| crystal | symmetry | theory | result |
|---|---|---|---|
| Rh$_{5}$TiHf$_{4}$ | No. 123 | DFT-r2SCAN | average Bader charge of Hf 1.60 e; average Bader charge of Ti 1.46 e; average Bader charge of Rh -1.57 e |
| Rb$_{2}$ZrAs$_{2}$O$_{8}$ | No. 147 | DFT-r2SCAN | average Bader charge of Rb 0.89 e; average Bader charge of Zr 2.79 e; average Bader charge of As 2.84 e; average Bader charge of O -1.28 e |
| La5AgGa2 | I4/mcm | DFT-r2SCAN | average Bader charge of La 0.95 e; average Bader charge of Ag -1.81 e; average Bader charge of Ga -1.48 e |
| In$_{5}$RhMg | No. 123 | DFT-r2SCAN | average Bader charge of Mg 1.52 e; average Bader charge of Rh -0.95 e; average Bader charge of In -0.11 e |